First-principles data

[r2SCAN+rVV10] tetragonal Mo2PrSi2C (#123), (001) in-plane biaxial strain of -2.25%, no out-of-plane cell relaxation: DOS within ~0.2 eV of EF = 0.449 states/eV per atom, ΔE vs. the undeformed cell = 27.33 meV/atom, mean in-plane stress σ∥ (positive = tensile) = -12.66 GPa
[DFT-LDA] tetragonal Cu2RuO5 (#107), biaxially strained by -2.4% in the (001) plane: DOS within ~0.2 eV of EF = 0.216 states/eV per atom
[r²SCAN] hexagonal SnTi2 (#194), biaxially strained by +1.2% in the (10-10) plane: DOS within ~0.2 eV of EF = 0.503 states/eV per atom, ΔE vs. the undeformed cell = 3.825 meV/atom, mean in-plane stress σ∥ (positive = tensile) = 2.713 GPa
[HSE03] monoclinic Fe7Pd3 (#12): DOS within ~0.2 eV of EF = 0.392 states/eV per atom, spin polarisation near the Fermi level = -45.87 %, maximum local spin moment = 3.321 μ_B
[OFR2] tetragonal CuPt3Cr2 (#123): DOS within ~0.2 eV of EF = 0.708 states/eV per atom, spin polarisation near the Fermi level = 17.52 %, maximum local spin moment = 0.826 μ_B
[r²SCAN] rhombohedral Mo2Co2Nb3 (#166): DOS within ~0.2 eV of EF = 0.787 states/eV per atom, spin polarisation near the Fermi level = 11.84 %, maximum local spin moment = 1.816 μ_B
[r²SCAN] CaCuO2 (Cmmm), -1.5% biaxial strain in the (010) plane: DOS within ~0.2 eV of EF = 0.272 states/eV per atom, ΔE vs. the undeformed cell = 4.872 meV/atom, mean in-plane stress σ∥ (positive = tensile) = -4.588 GPa
[GGA-PBEsol] tetragonal Mn2ScGe4 (#139): DOS within ~0.2 eV of EF = 0.583 states/eV per atom, spin polarisation near the Fermi level = 8.91 %, maximum local spin moment = 2.669 μ_B
[r²SCAN] hexagonal Fe6PtPd (#187): DOS within ~0.2 eV of EF = 0.787 states/eV per atom, spin polarisation near the Fermi level = -64.80 %, maximum local spin moment = 3.095 μ_B
[DFT-LDA] γ-TiCu (P4/nmm), +0.75% shear strain between [110] and [001]: DOS within ~0.2 eV of EF = 0.621 states/eV per atom, ⟨vF⟩ = 3.835 10⁵ m/s
[HSE] Re8Ge (I4/mmm): DOS within ~0.2 eV of EF = 0.463 states/eV per atom
[BEEF-vdW] rhombohedral MoAg2Br6 (#148): DOS within ~0.2 eV of EF = 0.547 states/eV per atom, spin polarisation near the Fermi level = 98.74 %, maximum local spin moment = 1.932 μ_B
[r²SCAN] TaNbRu2Cu4 (Pmm2), +1% uniaxial strain along [001]: DOS within ~0.2 eV of EF = 0.655 states/eV per atom, ΔE vs. the undeformed cell = 0.608 meV/atom, uniaxial stress σ (positive in tension) = 1.131 GPa
[LAK] MnRhAgSn (F-43m): DOS within ~0.2 eV of EF = 0.461 states/eV per atom, ⟨vF⟩ = 7.013 10⁵ m/s, spin polarisation near the Fermi level = -9.03 %, maximum local spin moment = 4.175 μ_B
[GGA-PBEsol] Os2Fe4GaSn (Amm2), +1.2% biaxial strain in the (010) plane: DOS within ~0.2 eV of EF = 0.945 states/eV per atom, spin polarisation near the Fermi level = -9.18 %, maximum local spin moment = 2.261 μ_B, ΔE vs. the undeformed cell = 3.801 meV/atom, mean in-plane stress σ∥ (positive = tensile) = 3.932 GPa
[HSE] hexagonal ZnAuPt2Ba4 (#187): DOS within ~0.2 eV of EF = 0.552 states/eV per atom